* In$_{0.5}$Ga$_{0.5}$As(110) (clean surface), O atom (bonded to Ru) of intact adsorbed RuO4, coverage 0.69 per nm²: r2SCAN+rVV10 (remark: the alloy is an ordered stand-in; a bond of the surface opens) bond length O-Ru 1.65 Å, height above the adsorbate-free surface's top heavy atom 1.7 Å